Calculated properties

* Zn2SeTe [R3m], Bi substituting for Se, 1 in 7: LDA computed maximum bandgap in the neighbourhood of the Fermi energy 0.420 eV, computed E_LUMO − E_HOMO 0.000 eV [experimental value: undoped ZnSe0.5Te0.5 (alloy, F-43m): band gap = 2.3 eV]
* Ti₂Cl₃Br₃, Ru_Ti in a sheet, 1/8 substitution: GGA-PBE (remark: doubtful: the cells may differ in a second way, such as a distortion that only some of them made, so their differences needn't come from the stated change) computed maximum bandgap in the neighbourhood of the Fermi energy 0.394 eV
* In₃GaO₆ (indium gallium oxide) [R3, rhombohedral]: WC computed maximum bandgap in the neighbourhood of the Fermi energy 0.988 eV, computed E_LUMO − E_HOMO 0.988 eV
* MgCdZnO3 [P3m1], neutral O vacancy (next to 1 Cd and 3 Mg), 24-atom cell: rSCAN computed maximum bandgap in the neighbourhood of the Fermi energy 1.499 eV, computed E_LUMO − E_HOMO 1.499 eV
* Zr3TiO8 [I-42m], neutral Zr vacancy (8-fold site), 24-atom cell: GGA-PBE computed maximum bandgap in the neighbourhood of the Fermi energy 2.785 eV, computed E_LUMO − E_HOMO 0.000 eV
* coesite (silica), P_O (site 3 of 5), 1/16 substitution: r²SCAN computed maximum bandgap in the neighbourhood of the Fermi energy 2.263 eV, computed E_LUMO − E_HOMO 1.607 eV [experimental value: undoped SiO2 (hexagonal, P3121): band gap = 8.9 eV (direct)]
* CsI [Fm-3m]: HSE06@PBE computed maximum bandgap in the neighbourhood of the Fermi energy 4.934 eV, computed E_LUMO − E_HOMO 4.934 eV [experimental value: CsI (CsCl type, Pm-3m): band gap = 6.1 eV]
* selenium [P3₁21, trigonal]: PW91 computed maximum bandgap in the neighbourhood of the Fermi energy 0.438 eV, computed E_LUMO − E_HOMO 0.438 eV [experimental value: band gap = 1.74 eV (hexagonal, 300 K, direct)]
* Sn₂GeSeTe₂ [P3m1, trigonal], Bi_Te (6-fold site), dopant: Bi, 12.5%: r²SCAN computed maximum bandgap in the neighbourhood of the Fermi energy 0.220 eV, computed E_LUMO − E_HOMO 0.000 eV
* WSeTe [P6₃mc, hexagonal]: r2SCAN+rVV10 computed maximum bandgap in the neighbourhood of the Fermi energy 0.903 eV, computed E_LUMO − E_HOMO 0.903 eV
* copper tungsten sulfide, freestanding sheet: LDA computed maximum bandgap in the neighbourhood of the Fermi energy 1.568 eV, computed E_LUMO − E_HOMO 1.568 eV
* WMo₃Se₈ (tungsten molybdenum selenide) [Pmm2, orthorhombic], neutral Vac_Se (site 1 of 4), 24-atom supercell: r²SCAN computed maximum bandgap in the neighbourhood of the Fermi energy 0.293 eV, computed E_LUMO − E_HOMO 0.293 eV